Calculated properties

HSE06 (partly with r2SCAN force constants) + T-matrix predicts that a vanadium dopant on a Si site in 4H-SiC in P6$_{3}$mc (-1 charge state with 2 unpaired electrons, at the Si k site of the 4H polytype) (remark: not checked against measurements; the defect's scattering is probably a little low; a weak resonance can come from the cell's size; leaves out scattering by the defect's spin or reorientation; from a small supercell, whose images affect the defect strongly) has a frequency of resonant phonon scattering of 5.3 THz.
PBE0-D3(BJ) predicts that gaseous GeF2Cl2 has a distance from the central Ge to the ligand F atom of 1.700 Å, a distance from the central Ge to the ligand Cl atom of 2.093 Å, an IAO net atomic charge on the central germanium atom of 1.54 e and a q(Ge) of the central atom from Bader analysis of 2.36 e.
r2SCAN ΔSCF predicts that the nearest metal to an H on metal at an O vacancy holding one H (charge +1) in amorphous InGaZnO4 (cooled at 3 K/ps) (remark: not checked against measurements; a learned potential made the glass; some sites include a lasting rearrangement of the glass) has an In 3d XPS BE shift variability between sites where the probed atom is In (1 SD, n = 5) of 0.41 eV and a Zn 2p XPS BE shift variability between sites where the probed atom is Zn (1 SD, n = 7) of 0.31 eV.
BEEF-vdW on rev-vdW-DF2 geometries predicts that an ordered monolayer of the phosphonic acid C8H19O3P (R-PO(OH)2 → RPO3* + H2, R = octyl) on bare (100)-oriented copper surface (3.94 molecules/nm², 1 per cell) (remark: not checked against measurements) has an energy change per molecule on reaction of the gas with the uncoated surface (negative if energy is released) of -1.39 eV and a substrate work function before coating of 4.73 eV.
HSE06 ΔSCF predicts that an O atom (bonded to 2 Hf at 2.05 to 2.09 Å and 1 La at 2.25 Å; bonded to the added La; 2.0 Å into the monoclinic HfO2 from the interface) at an O vacancy with 2 La in place of 2 Hf beside it (charge 0; 0.9 Å into the monoclinic HfO2 from the interface) in a stack of m-HfO$_{2}$(001) on a-SiO$_{2}$ (remark: atoms' shifts narrowly missed their lab check; one small model of the interface; includes a wider rearrangement of the stack) has an O 1s core-level shift relative to the mean binding energy inside the defect-free monoclinic HfO$_{2}$ of -0.43 eV.
LAK on r2SCAN geometries predicts that a Zn atom (neighbours O at 1.89, 1.95 and 2.01 Å; nearest metal Ga at 2.62 Å; 2.51 Å from the defect) at an O vacancy holding one H (charge 0; as H on metal; the missing O was bonded to 2 Ga and 1 Zn; nearest metals Ga at 1.6 Å, Ga at 1.9 Å, Zn at 2.5 Å, Zn at 3.0 Å and Zn at 3.3 Å) in amorphous GaZnO_x (Ga/Zn = 1/1) (remark: a learned potential made the glass; this form is never the stable one in HSE06) has a s-orbital spin population in the atom's PAW sphere of 0.025 electrons, a p-orbital spin population in the atom's PAW sphere of 0.050 electrons and an on-site d spin population (PAW sphere) of 0.021 electrons.
ωB97M-V//ωB97X-D3(BJ) predicts that gaseous Ag(PH3) (name: (phosphine)silver) has an Ag-centred 5s character of the orbital holding the additional electron in the fragmented anion of 98 % and an rms radius of the added electron's orbital after fragmentation of the anion of 2.4 Å.
HSE06 gives V migration by the interstitial mechanism in wurtzite AlN in P63mc (path: the lowest for long-range travel within one plane, charge +2) (remark: depends on the cell's size; not checked against measurements) a diffusion energy barrier of 2.70 eV.
ωB97M-V/C-PCM//B3LYP-D4 gives Ge-Si bond breaking by HF$_{2}$⁻(aq) in SiGe modeled as a Ge(SiH$_{3}$)(OH)$_{2}$-SiH$_{3}$ cluster (microsolvated by 2 extra waters, 1 mol/L etchant, associative route, not the most favorable path found) (remark: this method missed its lab check; ωB97M-V's barriers for Ge and SiGe are far above those from measured etch rates) an activation free energy at 25 °C (largest rise from the reactants or any earlier minimum) of 133.2 kJ/mol.
TASK on r2SCAN geometries predicts that In$_{2}$O$_{3}$ (Ia-3) doped with scandium to 9.5×10²⁰ cm⁻³ (3.12% of the indium sites) (ordered neutral dopants, site CN = 6 (O neighbors), undoped-host lattice (r2SCAN), site sym. 2, w/o SOC) (remark: not checked against measurements; another form is close in energy, and other methods may prefer it) has a doped-to-undoped conduction band velocity ratio at the filling level for one electron per dopant, corrected for supercell band folding of 0.98, a Bloch character of the unfolded conduction band at the filling level for one electron per dopant atom of 98 %, a Sc character of the conduction band at the Fermi level corresponding to one electron per dopant of 0.4 % and a projected weight of the undoped conduction band on the atom to be replaced, at the level one electron per dopant would reach of 1.7 %.
r2SCAN+rVV10 gives vacancy-compensated Pb-doped ZrO$_{2}$ (monoclinic, P21/c) with 9.38% Pb on cation sites and 4.69% vacancies on O sites (fully relaxed, single Zr$_{29}$Pb$_{3}$O$_{61}$ SQS) a volumetric mass density of 6.259 g/cm3 and an effective frequency of the polar lattice vibrations of 324 cm⁻¹.
r2SCAN+rVV10 gives the etch step (*O)SiF3 + HBr(g) → *OH + SiBrF3(g) (HBr breaking the last Si-O back bond; once the site has reacted with 2 HF) on amorphous SiO$_{2}$ with a surface OH density of 4.1 nm⁻² (scission of the 1.60 Å bond at the Si with starting bonds Si-F 1.56, 1.57, 1.57 Å and Si-O 1.60 Å, in-plane cell area 1.45 nm²) (remark: one patch of a glass that a learned potential made; one site of one small amorphous model; the surface is metastable, as it has a lower form) a Si-Br distance at the transition state (a bond that the reaction forms) of 2.76 Å, a O-H distance at the transition state (a bond that the reaction forms) of 1.05 Å, a bromine–hydrogen separation in the transition state for the bond that breaks of 1.93 Å and a silicon–oxygen separation in the transition state for the bond that breaks of 1.72 Å.
rev-vdW-DF2 gives the band of the Hf-O stretch of OH bonded to two Hf (mixed with the skeletal bend at Hf bonded to three Cl and three O; one mode per cell) at the reacting site before the step O-H* + O-HfCl3* → (O)2HfCl2* + HCl (earlier: HfCl4 binds at O-H and loses Cl as HCl) on hydroxylated monoclinic HfO2(-111), with 2.3 terminal OH and 2.3 bridging OH per nm² (1.3 nm² cell) a bond length averaged over the stretching bonds of 2.159 Å.
LAK ΔSCF on r2SCAN geometries gives an O atom (neighbours Zn at 2.01 Å (which has 4 O), Zn at 2.03 Å (4 O), In at 2.14 Å (5 O), In at 2.31 Å (4 O); 2.43 Å from the defect) at an O vacancy (charge 0; the missing O was bonded to 3 In and 1 Ga; nearest metals Ga at 1.6 Å, In at 1.9 Å, In at 2.4 Å, In at 2.4 Å and Ga at 3.5 Å) in a-InGaZnO (In:Ga:Zn = 2:1:2) (remark: not checked against measurements; a learned potential made the glass) an O 1s chemical shift in binding energy, referenced to the average of all O sites in the defect-free film of -0.06 eV.
HSE06 gives Sn_In with added H near the a-HfO$_{2}$/a-In$_{3}$GaZn$_{2}$O$_{8}$ interface (3.1 Å deep in a-In$_{3}$GaZn$_{2}$O$_{8}$, measured from interface 1) (remark: one site in one model; shallow levels aren't counted) a stable defect charge from VBM to CBM of amorphous In$_{3}$GaZn$_{2}$O$_{8}$ of 2 e.
HSE06 ΔSCF on r2SCAN+rVV10 geometries predicts that an N atom (bonded to 2 Si and In) of gaseous (bis(trimethylsilyl)amido)diethylindium (InEt2(hmds)) (one molecule in free space) (remark: its lab check passed, but lacked some of these elements) has a N 1s core ionization energy (vacuum-level reference, calibrated using one measured peak) of 401.56 eV and a XPS chemical shift of N 1s vs. N bonded to 3 H in NH$_{3}$(g) of -3.96 eV.
harmonic transition-state theory on r2SCAN+rVV10//rev-vdW-DF2 predicts that Al(CH$_{2}$CHCH$_{2}$)(C$_{2}$H$_{5}$)$_{2}$(ads) → Al(C$_{2}$H$_{5}$)$_{2}$(ads) + CH$_{2}$CHCH$_{2}$(ads) on mixed-terminated (Al/Rh) RhAl(110) (remark: the same calculation in rev-vdW-DF2 missed its lab check on barriers) has a log10 k$_{f}$(200 °C) in s⁻¹ of 11.2, a log10 k$_{f}$(300 °C) in s⁻¹ of 11.5, a log10 k$_{f}$(400 °C) in s⁻¹ of 11.8, a log10 of the site-normalized backward rate constant in s⁻¹ at unit coverages, 300 °C of 7.5 and a log10 γ at 300 °C, γ = reaction probability per gas-surface collision of 0.0.
r2SCAN ΔSCF gives a Zn atom (neighbours O at 1.92, 1.95, 1.95 and 2.18 Å; nearest metal Zn at 2.84 Å; 3.42 Å from the defect) at an O vacancy (charge +2; the missing O was bonded to 4 Zn; nearest metals Zn at 2.3 Å, Zn at 2.7 Å, Zn at 2.8 Å, Zn at 3.4 Å and Zn at 3.7 Å) in amorphous GaZnO_x (Ga/Zn = 1/5) (remark: not checked against measurements; a learned potential made the glass; without the cell's charged background, about 0.2 eV higher per unit of positive charge) a Zn 2p chemical shift in binding energy, referenced to the average of all Zn sites in the defect-free film of -0.13 eV.
RPBE//rev-vdW-DF2 predicts that the reaction RuO(cymene)* → Ru(cymene)* + O* on Ru(0001) (cymene: p-cymene) has an intrinsic activation energy of the surface step, from the adsorbed reactant of 0.14 eV.
r2SCAN gives a Mg dopant on a Ga site in wurtzite GaN (q = -1) an on-site spring constant k$_{min}$ of magnesium in the most compliant direction of 13.0 eV/Å², an on-site force constant of Mg along the intermediate principal axis of 14.4 eV/Å² and a largest eigenvalue of the on-site force-constant matrix of Mg of 14.4 eV/Å².
r2SCAN gives an O atom (bonded to 2 Ga and 1 Zn; 3.63 Å from the defect) at an O vacancy holding two H (charge +2; as one H on metal and a hydroxyl; the missing O was bonded to 1 In and 2 Ga; nearest metals Ga at 1.6 Å, Ga at 2.0 Å, In at 2.6 Å, Ga at 3.2 Å and Ga at 3.3 Å) in amorphous In-Ga-Zn oxide (In:Ga:Zn = 1:4:1) (remark: not checked against measurements; a learned potential made the glass; without the cell's charged background, about 0.2 eV higher per unit of positive charge; with the core hole its sign may differ) an O 1s XPS binding energy shift (initial-state approximation) referenced to the mean of all O sites in the defect-free film of 0.10 eV and a defect-induced initial-state shift in the O 1s binding energy of the same atom of 0.23 eV.
r2SCAN predicts that a Zn atom (bonded to 5 O; 3.91 Å from the defect) at an O vacancy holding one H (charge -1; as H on metal; the missing O was bonded to 3 In; nearest metals In at 1.7 Å, In at 2.1 Å, In at 2.3 Å, Ga at 3.0 Å and Zn at 3.1 Å) in amorphous In-Ga-Zn oxide (In:Ga:Zn = 4:2:3) (remark: such values missed their lab check; a learned potential made the glass; it may ionize in a larger cell; metals trap two of the electrons, and in HSE06 such forms are almost never as stable as charge +1) has a zinc-67 quadrupolar coupling C_Q of -15.8 MHz and an EFG asymmetry parameter η of 0.20.
LDA gives perovskite SrTiO3 with 4 Ba for Sr in 8 formula units (one quasi-random cell, stress-free, space group Cc, pseudocubic axes a ≤ b ≤ c) (remark: not checked against measurements; omits the quantum motion that keeps real SrTiO3 non-polar; includes local shifts around the defects) a mean Ti polar displacement along the a axis of 0.041 Å, a polar displacement parallel to b averaged over titanium sites of 0.041 Å and an average polar displacement of Ti along c of 0.062 Å.
HSE06 gives an interstitial Mn atom in zinc-blende GeSi (remark: a lower state may be missing; this method missed its lab check on levels) an E$_{ZPL}$ (electron capture, initial charge +2) of 0.71 eV, a lattice relaxation energy for electron capture by the +2 charge state of 0.10 eV, a ⟨ħω⟩ (e⁻ capture, initial q = +2) of 33 meV, a lower-bound estimate of the Huang–Rhys parameter S for electron trapping in charge state +2 of 3.0, a classical NMP barrier (e⁻ capture, initial charge state +2) of 0.93 eV and a vertical emission energy for radiative electron capture by the +2 state of 0.61 eV.
r2SCAN predicts that Al on Hf's site next to interstitial H in HfZrO4 in Pc (an ordered alloy, in its lowest form at each charge) (remark: not checked against measurements) has an Ω$_{rel}$ for q = -2 with E$_{F}$ at the valence-band maximum of 1.8 Å³, a ΔV$_{rel}$ (q = -2, E$_{F}$ = E$_{C}$) of -2.3 Å³, a change in formation energy per unit tensile biaxial strain in the (001) plane for charge state -2 with the Fermi level at the valence band maximum of 31 meV/% and a strain derivative of the defect formation energy under uniaxial tension along [100], charge state -2, Fermi level at the VBM of 9 meV/%.
r2SCAN gives Al diffusion via vacancies in NiSi (nickel silicide) in Pnma (Si-site species + V_Si pair, cell setting with b < a < c) (remark: this method missed its lab check; an upper bound) an extrinsic diffusion activation energy (fixed vacancy concentration) of 1.49 eV.
B2GP-PLYP-D3(BJ)//ωB97X-D3(BJ) gives the gas-phase dissociative ionization e⁻ + SiMe2F2 → SiMeF2⁺ + CH3 + 2 e⁻ (remark: not checked against measurements) an E$_{th}$ (thermochemical, 0 K) of 11.73 eV.
RPBE//rev-vdW-DF2 gives the reaction CH3CH2CH2CH2* → CH3CH2CH2CH* + H* on W(110) an intrinsic activation energy of the surface step, from the adsorbed reactant of 0.48 eV.
ωB97X-D3(BJ) predicts that gaseous MoOBr4⁻ (doublet, anion of: tetrabromooxomolybdenum) has a Hirshfeld partial charge on molybdenum of 0.57 e, a Hirshfeld partial charge on oxygen of -0.29 e, a Hirshfeld (stockholder) charge of each Br atom of -0.32 e, an unpaired spin population on molybdenum from Hirshfeld analysis of 0.86, an unpaired spin population on oxygen from Hirshfeld analysis of -0.04 and a Hirshfeld spin population per Br atom of 0.05.
harmonic transition-state theory on optB88-vdW//rev-vdW-DF2 predicts that the reaction Rh(MeCp)(chd)* + O* → Rh(MeCp)* + cyclo[CH(O)CHCH2CH2CHCH]* on Rh(211) (chd: 1,3-cyclohexadiene) (remark: the same calculation in rev-vdW-DF2 missed its lab check on barriers; the barrier may be too low, as DFT didn't follow the whole path; a lower minimum lies just before the saddle; DFT didn't follow the whole path) has a 200 °C forward rate constant per site at unit coverages, log10(k/s⁻¹) of -2.4, a 300 °C forward rate constant per site at unit coverages, log10(k/s⁻¹) of 0.2 and a 400 °C forward rate constant per site at unit coverages, log10(k/s⁻¹) of 2.1.
r2SCAN ΔSCF gives a metal with a share of the trapped electrons at an O vacancy holding one H (charge -1; with two electrons trapped on metals) in amorphous Ga-Zn oxide (Ga:Zn = 1:2) (remark: not checked against measurements; a learned potential made the glass; some sites include a lasting rearrangement of the glass; most sites are probably less stable than at charge +1) a Ga 2p XPS BE shift variability between sites where the probed atom is Ga (1 SD, n = 4) of 0.22 eV.
DD-r2SCAN gives a S-vacancy complex in c-Si (total magnetic moment 1 μB for q = +1 and 0 μB for q = 0) (remark: the spin is unsure; a lower electronic state was found; such values missed their lab check) a vertical emission energy for radiative electron capture at charge state +1 of 0.28 eV, a vertical photoionisation energy for electron release from charge state 0 of 0.84 eV, a vertical emission energy for radiative capture of a hole by the defect in charge state 0 of 0.31 eV and a vertical valence-band-to-defect transition energy, initial charge +1 of 0.87 eV.